With HSE06, we obtain for a vacancy–N defect pair (Va(Y)–N(O)) in bixbyite Y₂O₃ (charge -1, spin 1/2, on the Y site with 6 O at a mean 2.28 Å, about C1 symmetry, nucleus: Y with 6 O at 2.22 to 2.37 Å, 3.31 Å from the atom with the most spin) (remark: this charge is never the stable one; the isotropic part lacks core polarization) a smallest-magnitude principal value of the ⁸⁹Y hyperfine tensor of -0.66 MHz, an intermediate-magnitude principal component of A(⁸⁹Y) of -0.77 MHz and a largest-magnitude principal value of the ⁸⁹Y hyperfine tensor of -1.87 MHz.